First-principles data

Formula & Space group & System & Theory & Remark & Result \\
\hline
gas-phase reaction MoCp2 + Si(OOH)(OSiH3)3 → MoH(OOSi(OSiH3)3)Cp2 & - & second reactant: a molecular model of a hydroperoxide; surface modeled: silica & ωB97M-V//ωB97X-D3(BJ) & not checked against measurements & activation enthalpy at 298 K (from separated reactants, singlet path) 16.5 kJ/mol \\
bixbyite In₂O₃ & #206 & pair made of indium-site tin and the oxygen self-interstitial (Sn_In–Oᵢ), charge 0, spin 1/2, on the In site with 6 O at a mean 2.19 Å, about C1 symmetry, nucleus: Sn with 7 O at 2.04 to 2.22 Å, part of the defect, 2.04 Å from the atom with the most spin & hybrid DFT (HSE06) & this charge is never the stable one & net spin on the atom (in its Voronoi cell) -0.009 electrons; net s spin on the atom (in its PAW sphere) -0.007 electrons; net p spin on the atom (in its PAW sphere) -0.008 electrons; net d spin on the atom (in its PAW sphere) -0.001 electrons; net f spin on the atom (in its PAW sphere) 0.001 electrons \\
2H-MoSe₂ & - & cobalt interstitial defect (Coᵢ) & r2SCAN+rVV10 with HSE06 band edges & a lower state may be missing; less sure for a partly filled d or f shell; a charge may not be stable & transition level above valence band (+1/0) 0.76 eV; transition level below conduction band (+1/0) 0.63 eV; transition level above valence band (0/-1) 0.89 eV; transition level below conduction band (0/-1) 0.50 eV \\
amorphous In-Ga-O with In:Ga = 3:1 & - & O atom (bonded to 4 In; 2.80 Å from the defect) at an O vacancy holding one H (charge +1; as H on metal; the missing O was bonded to 3 In and 1 Ga; nearest metals In at 2.1 Å, Ga at 2.2 Å, In at 2.2 Å, In at 2.5 Å and In at 3.4 Å) & DFT (r2SCAN) & not checked against measurements; a learned potential made the glass; without the cell's charged background, about 0.2 eV higher per unit of positive charge; with the core hole its sign may differ & initial-state O 1s binding-energy shift (relative to its element's mean in the defect-free film) 0.00 eV; initial-state O 1s binding-energy shift (relative to the same atom without the defect) 0.30 eV \\
Al3Zr & I4/mmm & free-standing 0.96 nm diameter [110] nanowire, D023 structure, 24 atoms per repeat, as Al18Zr6, 300 K, current along the wire & RPBE on rescaled r2SCAN geometries & not checked against measurements; functionals differ widely on its moments; very sensitive to the Fermi level & ballistic conductance 3.29 G₀; ballistic conductance per cross-sectional area 0.341 ×10¹⁵ S/m²; ratio to the bulk's ballistic conductance per area 0.807; ratio to the bulk's conductivity (at the same constant relaxation time) 0.232 \\
amorphous Al2O3 with 7.2 OH per nm² & - & C atom (in C12H33HfN4; bonded to 3 H and C; 3.8 Å above the adsorbate-free surface's top heavy atom; one of 3 alike) of reacted Hf(NEtMe)4 (turned into C12H33HfN4 (with H from the slab, on O)), coverage 0.45 per nm² & PBEsol ΔSCF on r2SCAN+rVV10 geometries & not checked against measurements; one small patch, and a learned potential made the glass; the surface is metastable, as it has a lower form; other products may be lower & core-level C 1s binding-energy shift (relative to C bonded to 3 H and C in gaseous Hf(NEtMe)4) -0.02 eV \\
In-Ga-Zn oxide (amorphous, 1:1:4 metal atomic ratio) & - & nearest metal to an H on metal at interstitial H (charge -1) & LAK on r2SCAN geometries & such values missed their lab check; a learned potential made the glass; some sites include a lasting rearrangement of the glass; most sites probably have a lower form & size of the quadrupole coupling C_Q of ⁶⁷Zn (mean over 17 sites where that is Zn) 20.0 MHz; size of the quadrupole coupling C_Q of ⁶⁷Zn (lowest of 17 sites where that is Zn) 5.9 MHz; size of the quadrupole coupling C_Q of ⁶⁷Zn (highest of 17 sites where that is Zn) 36.7 MHz; scatter (1σ) of the size of the quadrupole coupling C_Q of ⁶⁷Zn (over 17 sites where that is Zn) 8.2 MHz; size of the quadrupole coupling C_Q of ⁶⁷Zn (mean over the 14 sites where it's bonded to 3 O and 1 H) 20.2 MHz; size of the quadrupole coupling C_Q of ⁶⁷Zn (mean over the 3 sites where it's bonded to 4 O and 1 H) 19.0 MHz \\
F-covered α-cristobalite SiO₂(101) (4.9 F atoms/nm²) & - & one impact of a neutral 25 eV Ar atom, incident along the surface normal, on a trajectory passing 0.67 Å from the F atom 0.9 Å above the top and 1.21 Å from the Si atom 0.6 Å below the top, substrate at 0 K, at the moment of maximum force on the projectile & DFT (r2SCAN) & not checked against measurements; one trajectory, not a mean & potential energy (relative to the slab at rest and the projectile far away) 8.96 eV \\
amorphous Ga-Zn oxide (Ga:Zn = 1:1) & - & Zn atom (neighbours O at 1.93, 1.98, 2.05 and 2.12 Å; nearest metal Zn at 2.60 Å; 4.77 Å from the defect) at an O vacancy holding one H (charge 0; as H on metal; the missing O was bonded to 1 Ga and 2 Zn; nearest metals Ga at 1.7 Å, Zn at 2.0 Å, Zn at 2.1 Å, Ga at 2.9 Å and Zn at 3.3 Å) & HSE06 on r2SCAN geometries & a learned potential made the glass; it may ionize in a larger cell; this form is never the stable one in HSE06 & net s spin on the atom (in its PAW sphere) 0.004 electrons; net p spin on the atom (in its PAW sphere) 0.002 electrons; net d spin on the atom (in its PAW sphere) 0.000 electrons \\
amorphous-phase InGaZnO₄ & - & O atom (bonded to 1 In, 1 Ga and 1 Zn; 3.39 Å from the defect) at an O vacancy holding one H (charge -1; as H on metal; the missing O was bonded to 3 In; nearest metals In at 1.7 Å, In at 1.8 Å, In at 2.2 Å, Zn at 3.1 Å and In at 3.2 Å) & LAK on r2SCAN geometries & such values missed their lab check; a learned potential made the glass; it may ionize in a larger cell; metals trap two of the electrons, and in HSE06 such forms are almost never as stable as charge +1 & quadrupole coupling C_Q of ¹⁷O 3.97 MHz \\
2H-CdS (P6₃mc) doped with Al at 6.25% of the Cd sites (1.2×10²¹ Al per cm³) & - & periodically arranged neutral impurities, cell dimensions from r2SCAN+rVV10 for the undoped crystal, no spin-orbit interaction & TASK on r2SCAN geometries & the same calculation in HSE06 missed its lab check & rise of the absorption edge (undoped host with as many electrons in rigid bands) 1.312 eV; optical effective mass (undoped host with as many electrons in rigid bands) 0.530 m_e; unscreened plasma energy (undoped host with as many electrons in rigid bands) 1.80 eV \\
SiH2Cl2 adsorbed on Ru/Si-terminated CsCl-type RuSi(110) precovered with 16.5 Ru per nm² & - & lateral cell area: 0.97 nm² & r2SCAN+rVV10//rev-vdW-DF2 & the same calculation in rev-vdW-DF2 missed its lab check on clean surfaces; the program warned about an electronic state; an adsorbed state may be short-lived; it may split as it lands; it binds differently on the clean surface & change in adsorption energy from the clean surface (positive if weaker) 0.72 eV \\
the reaction Ni(EtCp)* → Ni(cyclo[C(CHCH3)CHCHCHCH])* + H* on Ni(111) & - & - & harmonic transition-state theory on r2SCAN+rVV10//rev-vdW-DF2 & the same calculation in rev-vdW-DF2 missed its lab check on barriers; an adsorbate's ring lies on the surface, and has nearly left its metal & log10 of the backward rate constant in s⁻¹ (300 °C, per site at unit coverages) 5.9 \\
the reaction Ru(cyclo[CCHCHCHCHCH])* → Ru* + cyclo[CCHCHCHCHCH]* on Ru(0001) & - & - & harmonic transition-state theory on RPBE//rev-vdW-DF2 & an adsorbate's ring lies on the surface, and has nearly left its metal & log10 of the forward rate constant in s⁻¹ (200 °C) 9.0; log10 of the forward rate constant in s⁻¹ (300 °C) 9.7; log10 of the forward rate constant in s⁻¹ (400 °C) 10.2 \\
beta-Ga₂O₃ & #12 & pair made of gallium-site calcium and an oxygen vacancy defect (Ca_Ga–Vac_O), Ga site: 4-fold O coordination, mean distance 1.84 Å, O site: 3-fold Ga coordination, mean distance 1.91 Å, net moment 1 μB (q = +2) and 0 μB (q = +1), metastable geometry for q = +1 & HISS & such values missed their lab check & relaxation energy (charge +2, from the geometry of charge +1) 1.41 eV; Huang Rhys factor (charge +2, from the geometry of charge +1) 39; effective phonon energy (charge +2, along the +2/+1 configuration coordinate) 31 meV; relaxation energy (charge +1, from the geometry of charge +2) 1.57 eV; Huang Rhys factor (charge +1, from the geometry of charge +2) 38; effective phonon energy (charge +1, along the +2/+1 configuration coordinate) 37 meV \\
uncovered (110) face of molybdenum & - & band of the N-C stretch of CH3 bonded to N (mixed with the N-C stretch of CH2 bonded to two Mo and N; one mode per cell) at the reacting site after the step NMe2* → MeN=CH2* + H* (earlier: NMe2 is adsorbed alone), A_cell = 1.1 nm² & DFT (PBEsol) & not checked against measurements; the product may have lower forms & infrared intensity (per cell, field normal to the surface) 6.6 km/mol \\